Simulation summary

When Ge(001) with a W overlayer is calculated with r2SCAN with HSE06 band edges, the electron Schottky barrier is 0.66 eV and the hole Schottky barrier is -0.01 eV. When W on Ge is measured, the Schottky barrier for electrons is 0.48 eV (300 K, n-type).

When Nb6C5 on ZnS(110) is calculated with r2SCAN with HSE06 band edges (remark: this method failed its lab check), the electron Schottky barrier is 1.16 eV and the hole Schottky barrier is 2.20 eV.

We ran r2SCAN+rVV10 with HSE06 band edges on cubic CdS(110) contacted by fcc Ag(110) (remark: this method failed a lab check: a barrier's change between two metals on one substrate) and found that its electron Schottky barrier is 0.55 eV and its hole Schottky barrier is 1.56 eV. In the lab, Ag on CdS shows a Schottky barrier for electrons of 0.56 eV (300 K, n-type).

When BeTe(001) with a Pb overlayer is calculated with r2SCAN with HSE06 band edges (remark: this method failed a lab check: a barrier's change between two contacts on one III–V crystal; this method failed a lab check: a barrier's change between two nitrides or other such compounds on Si or Ge), the electron Schottky barrier is 1.87 eV and the hole Schottky barrier is 0.54 eV.

We ran r2SCAN with HSE06 band edges on Lu on GaSb(110) (remark: this method failed a lab check: a barrier's change between two contacts on one III–V crystal; this method failed a lab check: a barrier's change between two nitrides or other such compounds on Si or Ge) and found that its electron Schottky barrier is 0.11 eV and its hole Schottky barrier is 0.42 eV.

We ran r2SCAN+rVV10 with HSE06 band edges on the Rh(001)/Sn-terminated orthorhombic perovskite-structured SrSnO$_{3}$(010) interface and found that its electron Schottky barrier is 1.15 eV.

We ran r2SCAN+rVV10 with HSE06 band edges on tetragonal MnF$_{2}$(100) contacted by CsCl-type PrHg(110) (remark: this method failed a lab check: a barrier's change between two metals on one substrate; 4f levels left out) and found that its electron Schottky barrier is 1.43 eV and its hole Schottky barrier is 3.39 eV.

When Si(111) with a ScZn overlayer is calculated with r2SCAN with HSE06 band edges (remark: this method failed its lab check), the electron Schottky barrier is 0.20 eV and the hole Schottky barrier is 0.92 eV.

When monoclinic Y$_{2}$MoO$_{6}$(110) contacted by WC-type MoP(0001) is calculated with r2SCAN+rVV10 with HSE06 band edges (remark: this method failed a lab check: a barrier's change between two metals on one substrate), the electron Schottky barrier is 0.49 eV and the hole Schottky barrier is 2.84 eV.

We ran r2SCAN with hybrid band edges on Sr$_{0.7}$Al$_{0.3}$O$_{0.84}$N$_{0.21}$/4H-SiC (remark: a learned potential made the glass; this method failed a lab check: barrier for electrons) and found that its electron tunneling barrier is -0.643 eV.

We ran HSE06 on N_Si at the MoSi$_{2}$(110)/Si(001) interface (1.12×10¹⁴ atoms/cm²) (remark: another sort of site lies lower; an idealized interface; the same calculation in r2SCAN failed its lab check) and found that its Φ$_{Bn}$ is 0.75 eV and its Φ$_{Bp}$ is 0.40 eV.

We ran r2SCAN with HSE06 band edges on Si(001) with a Rh$_{2}$Si overlayer, with interfacial Be (remark: this method failed its lab check) and found that its electron Schottky barrier is 0.64 eV and its hole Schottky barrier is 0.48 eV.

When Si(001) with a Fe$_{2}$B overlayer is calculated with r2SCAN with HSE06 band edges (remark: this method failed its lab check), the electron Schottky barrier is 0.51 eV and the hole Schottky barrier is 0.61 eV.

When ScSi on Ga2AsSb(001) is calculated with r2SCAN with HSE06 band edges (remark: this method failed a lab check: a barrier's change between two contacts on one III–V crystal; this method failed a lab check: a barrier's change between two nitrides or other such compounds on Si or Ge), the electron Schottky barrier is 0.07 eV and the hole Schottky barrier is 0.34 eV.

When Hf$_{0.7}$B$_{0.3}$O$_{1.59}$N$_{0.18}$/4H-SiC is calculated with r2SCAN with hybrid band edges (remark: a learned potential made the glass; this method failed a lab check: barrier for electrons), the electron tunneling barrier is 0.871 eV.

We ran r2SCAN on C49-TiSi$_{2}$(010)/Si$_{0.5}$Ge$_{0.5}$(001) contact with W replacing Ti at the interface (1.62×10¹⁴ atoms/cm²) (remark: an idealized interface; this method failed its lab check) and found that its Φ$_{Bn}$ is 0.35 eV and its Φ$_{Bp}$ is 0.24 eV.

When tetragonal CdZnTe$_{2}$(100) [zincblende (110)] contacted by tetragonal NbTe$_{4}$(100) is calculated with r2SCAN+rVV10 with HSE06 band edges (remark: this method failed a lab check: a barrier's change between two metals on one substrate), the electron Schottky barrier is 1.45 eV and the hole Schottky barrier is 0.08 eV.

We ran r2SCAN with hybrid band edges on Ta$_{0.6}$Mg$_{0.4}$O$_{1.9}$/Si (remark: a learned potential made the glass; this method failed its lab check) and found that its electron tunneling barrier is 1.12 eV and its hole tunneling barrier is 4.038 eV.

We ran r2SCAN with HSE06 band edges on TaTe2 on InGaP2(001) (remark: this method failed its lab check) and found that its electron Schottky barrier is 1.19 eV and its hole Schottky barrier is 0.54 eV.

When rhombohedral LaCuO$_{2}$(11$\bar{2}$0) contacted by hexagonal Ni$_{3}$N(10$\bar{1}$1) is calculated with r2SCAN+rVV10 with HSE06 band edges (remark: this method failed a lab check: a barrier's change between two metals on one substrate), the electron Schottky barrier is 1.75 eV and the hole Schottky barrier is 2.07 eV.

When tetragonal BaHfN$_{2}$(001) contacted by CsCl-type HoHg(100) is calculated with r2SCAN+rVV10 with HSE06 band edges (remark: this method failed a lab check: a barrier's change between two metals on one substrate; 4f levels left out), the electron Schottky barrier is 0.01 eV and the hole Schottky barrier is 2.13 eV.

When YIr2 on Si(110) is calculated with r2SCAN with HSE06 band edges (remark: this method failed its lab check), the electron Schottky barrier is 0.55 eV and the hole Schottky barrier is 0.57 eV.

We ran r2SCAN+rVV10 with HSE06 band edges on tetragonal AlInAs$_{2}$(001) [zincblende (100)] contacted by L12 ScRh$_{3}$(100) (remark: this method failed a lab check: a barrier's change between two metals on one substrate) and found that its electron Schottky barrier is 0.51 eV and its hole Schottky barrier is 0.89 eV.

We ran r2SCAN+rVV10 with HSE06 band edges on the Os(0001)/wolframite-structured ZnWO$_{4}$(010) interface and found that its electron Schottky barrier is 0.52 eV.